1. Ga2S2Te (space group R-3m): rVV10 V/N 22.6 A^3/atom
2. monoclinic Na₅H₄F (space group #12): r²SCAN+D3(BJ)-ATM V/N 13.0 A^3/atom
3. tetragonal CoAu₈ (space group #139): r²SCAN+rVV10 (remark: not the ground state) V/N 16.7 A^3/atom
4. Hf2Ni2GaBi (space group I-42d): SevenNet-l3i5 (machine-learned potential) V/N 18.9 A^3/atom